Within optB88-vdW//rev-vdW-DF2, scission of surface-bound CH$_3$CH(CH)NCHCNC(CH$_3$)CH$_3$ into surface-bound CH$_3$C(CH$_3$)NCCHN and CH$_3$CHCH on the Co/Si termination of CoSi$_2$(110) (remark: the same calculation in rev-vdW-DF2 missed its lab check) is found to have a forward activation barrier from the adsorbed reactant of 0.73 eV. An H atom (neighbours Ga at 1.69 Å (which has 4 O), Ga at 1.87 Å (3 O); nearest O at 2.54 and 2.59 Å) at an O vacancy holding two H (charge 0; as two H on metals; the missing O was bonded to 2 Ga and 1 Zn; nearest metals Ga at 1.7 Å, Ga at 1.9 Å, Zn at 2.0 Å, Ga at 3.0 Å and Ga at 3.2 Å) in a-GaZnO (Ga:Zn = 5:1) was studied in HSE06 on r²SCAN geometries (remark: such values missed their lab check, which had only other elements; a learned potential made the glass), where its quadrupolar coupling C_Q(²H) equals 0.060 MHz and its quadrupolar asymmetry equals 0.21. ZrO$_2$:(V,N) in the polar Pca2₁ phase, 6.25% cation-site V and 3.12% anion-site N (fully relaxed, one Zr$_{30}$V$_2$O$_{62}$N$_2$ special quasirandom structure (SQS), single-domain, x_1 along the long axis and x_3 along P, with P referenced to fluorite) was studied in LDA (remark: not checked against measurements; functionals disagree widely), where its piezoelectric constant e$_{33}$ equals -2.49 C/m2. An O atom (bonded to 2 Ga and 1 Zn; 3.17 Å from the defect) at interstitial H (charge -1; as H on metal; nearest metals Ga at 1.6 Å, Zn at 1.9 Å, Ga at 3.0 Å, Ga at 3.3 Å and Ga at 3.6 Å) in amorphous Ga-Zn oxide (Ga:Zn = 2:1) was studied in r²SCAN (remark: such values missed their lab check; a learned potential made the glass; usually not the lowest form at this charge; includes a lasting rearrangement of the glass), where its ¹⁷O quadrupolar coupling constant C_Q equals 4.65 MHz and its quadrupolar asymmetry equals 0.51. the reaction PF3* → PF2* + F* on Si-terminated Mo5Si3(110) was studied in optB88-vdW//rev-vdW-DF2 (remark: the same calculation in rev-vdW-DF2 missed its lab check), where its forward activation barrier from the adsorbed reactant equals 0.88 eV and its E$_{TS}$ − E(gas-phase reactant) equals -0.36 eV. The point defect $\mathrm{Va_{Ti}}$ in anatase TiO$_2$ (spin magnetic moments of 1 and 0 μB in charge states -1 and -2, respectively, metastable in charge state -2) was studied in r²SCAN (remark: one charge is never the lowest (negative U); such barriers missed their lab check, and real ones can be far lower), where its classical electron-capture energy barrier from the crossing of the configuration-coordinate curves, initial charge -1 equals 0.01 eV and its E$_b$ (Marcus), electron capture, q = -1 equals 0.01 eV. Within binary-encounter-Bethe (BEB) theory on G0W0 levels//ωB97X-D3(BJ), gaseous Mn(MeCp)(CO) (name: carbonyl(methylcyclopentadienyl)manganese) (remark: not checked against measurements) is found to have a total electron-impact ionization cross section at 50 eV of 20.5 Å², a total electron-impact ionization cross section at 70 eV of 21.9 Å², a total electron-impact ionization cross section at 100 eV of 21.7 Å², a total electron-impact ionization cross section at 200 eV of 17.7 Å², a total electron-impact ionization cross section at 500 eV of 10.7 Å² and a total electron-impact ionization cross section at 1000 eV of 6.61 Å². Within ωB97X-D3(BJ), gaseous WCl4(OiPr)2⁺ (doublet, cation of: tetrachlorodiisopropoxotungsten) (remark: the ion is at best metastable) is found to have a max. Hirshfeld spin on any one Cl atom of 0.50 and a Hirshfeld spin population on each isopropoxo ligand of 0.00. Within r²SCAN, wurtzite AlN with Ca on 8.33% of the cation sites and Zr on 8.33% of the cation sites ((0001) film at -2% biaxial strain, one quasi-random Al40Ca4Zr4N48 cell, lowest unconstrained path found for polarization reversal in 48 formula units) (remark: not checked against measurements) is found to have an activation barrier for ferroelectric switching of 76.3 meV per formula unit. hydrogen interstitial defect in amorphous In-Sn-Zn oxide of metal composition In:Sn:Zn = 4:1:1 (sample #4, 150 atoms) was studied in r²SCAN + transition-state theory (remark: a learned potential made the glass; the activation energy is too high, to judge by measurements on In-Ga-Zn oxides), where its activation energy E$_a$ for diffusion of the defect with charge +1 between 100 and 400 °C equals 1.18 eV and its log10 of the diffusion pre-exponential factor D$_0$ in cm²/s, charge state +1, 100 to 400 °C equals -1.0. Within RPBE, S substituting for Cu at the metastable form of the Σ5 (310)[001] symmetric tilt grain boundary in θ-CuAl2 (one solute atom per 0.91 nm²) (remark: not checked against measurements; the solute relaxes over 1 Å off that site) is found to have a segregation energy from its most stable form, off the lattice sites beside an empty Cu site, in bulk CuAl2 (negative if bound) (most stable site) of -1.18 eV. The reaction Te(C2H5)2(g) → TeC2H5* + C2H5* (dissociative adsorption; TeC2H5 goes to the In atom and C2H5 to the As atom) at two bonded surface atoms (bare In and bare As) on InAs(110) surface without adsorbates (periodic surface cell, 1.57 nm²) was studied in transition-state theory on r²SCAN+rVV10 (remark: this method missed its lab check on barriers), where its log10 k (s⁻¹) for barrier crossing from the adsorbed state, 400 °C equals 0.2, its log10 k (s⁻¹) for barrier crossing from the adsorbed state, 550 °C equals 2.7 and its log10 k (s⁻¹) for barrier crossing from the adsorbed state, 700 °C equals 4.4.